Computed values

1. HF adsorbate on a bare β-Si3N4(10-10) slab, associative (non-dissociative) adsorption at 0.76 nm⁻²: HSE06-D3//r2SCAN+rVV10 (remark: not checked against measurements; at best metastable, as a reacted form is lower in r2SCAN+rVV10) electronic adsorption energy ΔE_ads, exothermic negative -0.63 eV
2. WCl6 on Si-terminated tetragonal WSi2(112) in the presence of preadsorbed tungsten (18.5 × 10¹⁴ atoms/cm²), supercell area of 1.24 nm²: r2SCAN+rVV10//rev-vdW-DF2 (remark: the same calculation in rev-vdW-DF2 missed its lab check on clean surfaces; an adsorbed state may be short-lived; it may split as it lands; the layer is metastable) adsorbate binding energy (negative = attractive) -6.55 eV
3. hexafluorobutadiene adsorbed on fluorinated β-Ga2O3(010), with 2.9 terminal F and 8.7 bridging F per nm², associative (non-dissociative) adsorption at 0.73 nm⁻²: r2SCAN+rVV10 (remark: not checked against measurements; the surface is metastable, as it has a lower form) electronic adsorption energy ΔE_ads, exothermic negative -1.01 eV
4. CH3CH(CH3)NCH2 adsorbate on Ni(111): RPBE//rev-vdW-DF2 (remark: the same calculation in rev-vdW-DF2 missed its lab check) adsorbate binding energy (negative = attractive) -0.12 eV, formation energy relative to CH4(g), NH3(g) and H2(g) 4.63 eV
5. CH3CH(CH3)NH2/NiSi(111) with mixed Ni/Si termination: r2SCAN+rVV10//rev-vdW-DF2 (remark: the same calculation in rev-vdW-DF2 missed its lab check) adsorbate binding energy (negative = attractive) -1.80 eV, formation energy relative to CH4(g), NH3(g) and H2(g) 0.54 eV
6. Ir(MeCp)(chd) adsorbed on Ir(111) precovered with 5.6 CO per nm², 1.61 nm² cell, chd: 1,3-cyclohexadiene: rev-vdW-DF2 (remark: this method missed its lab check on clean surfaces; includes a transfer of charge that depends on the cell, and is probably overstated) adsorbate binding energy (negative = attractive) -0.95 eV
7. dried amorphous SiO2 with strained, exposed Si sites, 1.4 free OH/nm² and adsorbed SiH4, associative (non-dissociative) adsorption at 0.69 nm⁻²: RPA@PBEsol//r2SCAN+rVV10 (remark: not checked against measurements; one small patch, and a learned potential made the glass; the surface is metastable, as it has a lower form; at best metastable, as a reacted form is lower in r2SCAN+rVV10) electronic adsorption energy ΔE_ads, exothermic negative -0.16 eV
8. Si2H6 adsorbed on Si(110), with one H on each top Si atom, coverage 0.80 per nm², intact: rev-vdW-DF2//r2SCAN+rVV10 (remark: not checked against measurements) electronic adsorption energy ΔE_ads, exothermic negative -0.25 eV
9. CoCp(CO)2 adsorbed on bare NiAl(110), coverage 1.08 per nm², intact: rev-vdW-DF2 (remark: the same calculation in r2SCAN+rVV10 missed its lab check) electronic adsorption energy ΔE_ads, exothermic negative -1.61 eV
10. Al(Me-amd)(CH3)2 adsorbed on Al/Co-terminated CoAl(110), Me-amd: N,N'-dimethylacetamidinate: r2SCAN+rVV10//rev-vdW-DF2 (remark: the same calculation in rev-vdW-DF2 missed its lab check; a bond is so stretched that an adsorbate may be little more than its pieces; the slab's lower magnetic state isn't used) adsorbate binding energy (negative = attractive) -2.34 eV, ΔE_f [Al(s), CH4(g), NH3(g), H2(g) reference] 2.91 eV
11. Ta(NMe2)5 adsorbed on hydroxylated monoclinic ZrO2(-111), with 4.5 bridging OH per nm², associative (non-dissociative) adsorption at 0.75 nm⁻²: HSE06-D3//r2SCAN+rVV10 (remark: not checked against measurements; at best metastable, as a reacted form is lower in r2SCAN+rVV10; a bond of the surface opens) electronic adsorption energy ΔE_ads, exothermic negative -1.79 eV
12. TiCl4 adsorbed on a free monolayer of WS2, coverage 0.72 per nm², intact: RPA@PBEsol//r2SCAN+rVV10 (remark: not checked against measurements) electronic adsorption energy ΔE_ads, exothermic negative -0.39 eV
13. HCOOH(ads) on Mo(110) precovered with cyclopentadienyl (Cp) groups at 2.3 per nm², supercell area of 1.75 nm²: r2SCAN+rVV10//rev-vdW-DF2 (remark: the same calculation in rev-vdW-DF2 missed its lab check on clean surfaces) adsorbate binding energy (negative = attractive) -1.88 eV
14. 1,5-cyclooctadiene adsorbed on hydroxylated α-Al2O3(0001), with 15.3 bridging OH per nm², associative (non-dissociative) adsorption at 0.73 nm⁻²: HSE06-D3//r2SCAN+rVV10 (remark: not checked against measurements) electronic adsorption energy ΔE_ads, exothermic negative -0.88 eV
15. BH3 adsorbed on bare CoSi2(111), ending in a Si-Co-Si trilayer, coverage 0.91 per nm², intact: vdW-DF2 (remark: not checked against measurements; counts from the monomer, though the vapour can be largely dimers) electronic adsorption energy ΔE_ads, exothermic negative -0.76 eV
16. CH3NH2 adsorbed on Si-terminated IrSi(011) (axes b < a < c): optB88-vdW//rev-vdW-DF2 (remark: the same calculation in rev-vdW-DF2 missed its lab check) adsorbate binding energy (negative = attractive) -1.53 eV, formation energy relative to CH4(g), NH3(g) and H2(g) -0.50 eV